Q: What does PBE give for tetragonal Cr2TaO6 [P42/mnm]?
A: The modulus of rigidity is 111 GPa and the Young's modulus is 285 GPa.

Task: estimate the r2SCAN result for tetragonal KNaTa2O6 [I4/mmm].
Answer: modulus of rigidity 127 GPa and Young's modulus 317 GPa